DFT results

r2SCAN ΔSCF on r2SCAN+rVV10 geometries gives a Hf atom (bonded to 4 N, and to 2 O of the surface) of intact adsorbed Hf(NMe2)4 on HfO<sub>2</sub>(001) (monoclinic, hydroxylated, bridging OH at 7.6 nm⁻²) (areal coverage of 0.95 per square nanometer) (remark: its lab check passed, but had no case like this; its calibration, in a metal, may not carry over; at best metastable, as a reacted form is lower; less sure for a transition metal in a compound) a Hf 4f7/2 binding energy (referenced to the vacuum level of the adsorbate-free surface, calibrated to one measured line) of 20.84 eV.